Calculated properties

crystal  space group  system  functional  remark  result  measured
InAs(110) at zero adsorbate coverage  -  etch step (*As)2(*AsF)InF → the surface without it + InF(g) (InF leaving; once the site has reacted with 1 F2), surface area of 1.57 nm² per cell  RPBE//r²SCAN+rVV10  not checked against measurements; a higher saddle may lie on the way; a spin crossing wasn't calculated; it's only for a move to another site; the saddle may be that of another motion  overall barrier (largest rise from any state to a later one, desorption included) 1.47 eV  -
H transfer to the surface (SiHCl$_3$* → SiCl$_3$* + H*) on the Si-terminated (112) slab of tetragonal WSi$_2$ with a preadsorbed O layer of 12.9 atoms nm⁻²  -  in-plane cell area 1.24 nm²  RPBE//rev-vdW-DF2  the surface itself rearranges; may include a further rebuilding of the surface  reverse activation barrier from the separately adsorbed products 1.56 eV; energy of the transition state relative to the gas-phase reactant 1.82 eV; energy of the transition state less that on the clean surface, both relative to the gas 0.96 eV  -
single-layer SnS-type SnGeS$_2$ with upper Ge/S and lower Sn/S atoms  -  lowest-lying structure retained from a 2×2-cell search, lattice of the polar form, space group P1  r²SCAN+rVV10  not checked against measurements; only roughly relaxed, and may have returned to the polar or another known form  energy relative to the polar form 73.00 meV per 4-atom cell; magnitude of the electrostatic potential step across it 0.55 V; thickness between its outer atomic planes 3.22 Å  -
Ge(111), with one H on each top Ge atom  -  reaction Ge-H* + AlMe3 → Ge-AlMe2* + CH4 (ligand exchange on a hydrogen-ended surface), 1.25 nm² cell  r²SCAN+rVV10  -  length of the new Al-Ge bond in the product 2.48 Å  -
gaseous CoCp(C2Me2)(CO)  -  name: (2-butyne)(carbonyl)(cyclopentadienyl)cobalt  ωB97M-V//ωB97X-D3(BJ)  -  Co 3d share of the orbital emptied by vertical ionization 89 %; C 2p share of the orbital emptied by vertical ionization 6 %; root-mean-square radius of the orbital emptied by vertical ionization 1.0 Å  -
BeO with 25% cation-site Mg doping in the layered-hexagonal (h-BN-type) phase, layers held planar  -  stress-free, Be$_{36}$Mg$_{12}$O$_{48}$ SQS supercell, one configuration  r²SCAN+rVV10  not checked against measurements  energy relative to the wurtzite phase 238.3 meV per formula unit  -
interstitial Zn near the a-SiO$_2$/a-InGaZnO$_4$ interface in structure model 2  -  depth of 0.7 Å in amorphous SiO$_2$ from interface 1, 4 O neighbor(s) in charge state +2, 4 O neighbor(s) in charge state 0  r2SCAN meta-GGA  one site in one model; one charge is only metastable; includes a wider rearrangement of the stack; the same calculation in HSE06 missed its lab check  transition level above valence band of amorphous InGaZnO4 (+2/+1) 2.55 eV; transition level above valence band of amorphous InGaZnO4 (+2/0) 1.87 eV  -
the aqueous equilibrium [WO3(OH)]⁻ + C3H6O3 ⇌ [WO2(C3H4O3)(OH)(H2O)]⁻  -  ligand, in any protonation state: L-lactate  PBE0-D3(BJ)/SMD//B3LYP-D4 with no outer waters  not checked against measurements, and ωB97M-V/SMD's mean absolute error on binding constants is 9.3 log units  log10 of the equilibrium constant at 25 °C 4.5  -
trigonal V$_2$N  P$\bar{3}$1m  B$_\text{i}$ defect, P_B$_2$H$_6$ = P_H$_2$ = 1 bar, solid solution only, compounds not considered  r2SCAN meta-GGA  not checked against measurements; the lowest interstitial has a host atom off its site, which may take a high barrier to reach; in the undisturbed crystal it would dissolve less, bind to vacancies more strongly and perhaps move faster; beyond the dilute limit, so only a formal value  log10 of the solubility in B atoms per host atom (400 °C) 0.4; log10 of the solubility in B atoms per host atom (800 °C) 2.1  -
one O$_2$ molecule on unsupported graphene containing a single-hexagon pore of six vacant sites  -  physisorbed  RPBE-D3(0) on r²SCAN+rVV10 geometries  the molecule can also react with the sheet  net spin moment 2 μB; size of the largest atomic moment that opposes the main one (in its PAW sphere) 0.52 μB; size of the largest atomic moment (in its PAW sphere) 0.82 μB  -
amorphous indium-zinc oxide (1:1 In:Zn)  -  Zn atom (bonded to 4 O; 2.82 Å from the defect) at interstitial H (charge -1; as a hydroxyl; nearest metals In at 2.5 Å, In at 2.5 Å, In at 2.7 Å, Zn at 2.8 Å and In at 2.9 Å)  r2SCAN meta-GGA  such values missed their lab check; a learned potential made the glass; it may ionize in a larger cell; metals trap two of the electrons, and in HSE06 such forms are almost never as stable as charge +1; the sign means little, as η is near 1  quadrupole coupling C_Q of ⁶⁷Zn 18.4 MHz; field-gradient asymmetry η 0.90  -
TiN/o-Hf$_{0.5}$Zr$_{0.5}$O$_2$/TiN stack in short circuit ((001)-oriented Pca2_1 film, N-terminated (111) electrodes)  -  8 cation planes thick, ordered alloy, rock-salt TiN strained to fit the film, abrupt single-domain model, polarization counted from cubic fluorite, with 1/2 O added and 1/2 H added for each outermost cation at its top interface, polarized away from the top interface  r²SCAN+rVV10  the same calculation in HSE06 missed its lab check; an electrode reconstructed  electron barrier (interface that the polarization points away from) 3.31 eV; electron barrier (interface that the polarization points toward) 4.38 eV; hole barrier (interface that the polarization points away from) 1.36 eV; hole barrier (interface that the polarization points toward) 0.28 eV  -
cubic ZnS  F$\bar{4}$3m  -  DFT (PBEsol)  -  lattice constant a 5.360 Å  a = 5.423 Å (sphalerite, contains 0.16 wt% Fe)
4H-SiC  P6$_3$mc  Ti$_\text{Si}$–N$_\text{i}$ complex, 4H polytype, charge 0, spin 1/2, on the quasi-cubic site of Si, about Cs symmetry, nucleus: N with 1 C at 1.34 Å, 1 Si at 1.67 Å and 1 Ti at 1.92 Å, part of the defect and with the most spin  DD-PBE0 on HSE06 geometries  -  isotropic ¹⁴N hyperfine coupling a 16.8 MHz; axial ¹⁴N hyperfine coupling b (A∥ = a + 2b) 25.5 MHz; net spin on the atom (in its Voronoi cell) 0.466 electrons  -
hexagonal La$_2$O$_3$  -  Y$_\text{La}$–O$_\text{i}$ complex, charge 0, on the O site with 6 La at 2.73 Å, atom: Y with 7 O at 2.21 to 3.06 Å, part of the defect  HSE06 ΔSCF on r²SCAN geometries  such values missed their lab check, which had only other elements  core-level Y 3d binding-energy shift (relative to Y on La's site at charge 0) -0.13 eV  -
polar orthorhombic (Pca21) HfO2 with Be on 3.12% of the cation sites and compensating vacancies on 1.56% of the O sites  -  clamped to the polar phase's (001) plane at -2% biaxial strain, in its own lowest orientation, one quasi-random Hf31BeO63 cell  HSE06 on r²SCAN+rVV10 geometries  not checked against measurements  energy relative to the polar Pca21 film -31.1 meV per formula unit  -
adsorbate-free cubic-phase TaN(100) with structural distortion  -  C atom (bonded to 3 H and N; one of 3 alike) of intact adsorbed NMe3, θ = 0.65 nm⁻²  PBEsol ΔSCF on r²SCAN+rVV10 geometries  not checked against measurements; the thin slab distorts; the surface is metastable, as it has a lower form; the slab is probably too thin, so it may be 0.4 eV off; the hole is probably overscreened in this small cell  core-level C 1s binding-energy shift (relative to C bonded to 3 H and N in gaseous NMe3, after adding the adsorbate-free surface's work function) -1.18 eV  -
amorphous In-Ga oxide (In:Ga = 3:1)  -  In atom (bonded to 5 O; to 6 O without the defect; 3.85 Å from the defect) at an O vacancy (charge +2; the missing O was bonded to 3 In; nearest metals In at 2.2 Å, In at 2.3 Å, In at 2.4 Å, Ga at 3.6 Å and Ga at 3.8 Å)  LAK on r²SCAN geometries  such values missed their lab check, which had only other elements; a learned potential made the glass; includes a lasting rearrangement of the glass  quadrupole coupling C_Q of ¹¹⁵In -369 MHz  -
α-quartz GeO$_2$  P3$_1$21  Mg$_\text{Ge}$ defect, charge +2, spin 2, about C1 symmetry, nucleus: O with 1 Ge at 1.80 Å, with the most spin  PBEsol on HSE06 geometries  a lower, rearranged state exists; the ground state is unsure; another electronic state than HSE06's  isotropic ¹⁷O hyperfine coupling a -9.05 MHz; axial ¹⁷O hyperfine coupling b (A∥ = a + 2b) -20.6 MHz; quadrupole coupling eQVzz/h of ¹⁷O -7.50 MHz; net spin on the atom (in its Voronoi cell) 1.079 electrons  -
a-In–Ga–Zn–O with cation ratio In:Ga:Zn = 4:1:1  -  H atom (neighbours Ga at 1.78 Å (which has 4 O), In at 1.84 Å (5 O); nearest O at 2.47 and 2.48 Å) at an O vacancy with one H 4.2 Å away (charge -1; as H on metal; the missing O was bonded to 1 In and 2 Ga; the metals nearest to the vacant site are Zn at 1.7 Å, In at 1.8 Å, In at 2.3 Å, In at 2.4 Å and Ga at 3.5 Å)  HSE06 on r²SCAN geometries  such values missed their lab check, which had only other elements; a learned potential made the glass; metals trap two of the electrons, and in HSE06 such forms are almost never as stable as charge +1  quadrupole coupling C_Q of ²H 0.073 MHz; field-gradient asymmetry η 0.16  -
[Zr(C$_2$O$_4$)(OH)(H$_2$O)$_4$]⁺(aq)  -  pentagonal bipyramidal, singlet, ligand bound by 2 carboxyl O; ligand, in any protonation state: oxalate  B3LYP-D4/C-PCM with no outer waters  -  bond length from Zr to the ligand's carboxyl O 2.149 Å; bond length from Zr to hydroxide 1.914 Å; shortest bond length from Zr to water 2.257 Å; longest bond length from Zr to water 2.304 Å  -
an extra O atom in amorphous Ti35Si22N43  -  mean over cells, without zero-point energy  r2SCAN meta-GGA  not checked against measurements; a most stable site has a host atom moved to another place, and a lower one may have been missed; a site's energy may be too low, if the glass itself settled; a cell of the glass isn't fully settled; the settled glass's own saddles weren't calculated, which makes the barrier unsure; for H in metallic glasses such barriers are mostly above the measured ones; a learned potential made the glass  activation energy of diffusion 2.42 eV  -
Si(SiH$_3$)(OH)$_2$-SiH$_3$ + HO$_2$⁻ reaction in water (Si–Si bond oxidation, silicon cluster model)  -  with 1 more explicit water and 1 M etchant, oxidation over multiple steps  r²SCAN-D4/SMD//B3LYP-D4  this method missed its lab check; no saddle was found, so a constrained structure stands in for it; with so few waters the separated reactants lie too high, so the etchant seems too reactive  Gibbs energy of the first transition state relative to the separated reactants (Si-O forms, 25 °C) 8.0 kJ/mol  -
a-In–Ga–Zn–O with cation ratio In:Ga:Zn = 1:1:4  -  O atom (bonded to 2 In and 2 Zn; 2.64 Å from the defect) at interstitial H (charge -1; as H on metal; nearest metals Zn at 1.6 Å, Zn at 1.7 Å, In at 2.9 Å, In at 2.9 Å and Zn at 3.0 Å)  r2SCAN meta-GGA  not checked against measurements; a learned potential made the glass; usually not the lowest form at this charge; without the cell's charged background, about 0.2 eV higher per unit of positive charge; with the core hole its sign may differ  initial-state O 1s binding-energy shift (relative to its element's mean in the defect-free film) -0.04 eV; initial-state O 1s binding-energy shift (relative to the same atom without the defect) -0.09 eV  -